DFT results

formula; case; theory; remark; per-solute average segregation energy vs. the ground-state site in bulk Ir, negative if bound [eV]
O solute at the 52.2° asymmetric (3 -4 0)/(2 -11 10) boundary, Σ75, in FCC Ir; energetically lowest configuration sampled, 1.8 solute atoms per square nanometre; r2SCAN; "not checked against measurements; the solute changed the boundary's structure"; -2.11